ClNa (Fm-3m), tensile axis ∥ [100], all other σij = 0
functional: DFT-r2SCAN
true stress in tension at 1% strain: 0.50 GPa
true stress in tension at 2.5% strain: 1.18 GPa
true stress in tension at 5% strain: 2.03 GPa
true stress in tension at 7.5% strain: 2.60 GPa
true stress in tension at 8.1% strain: 2.70 GPa
true stress in tension at 8.8% strain: 2.79 GPa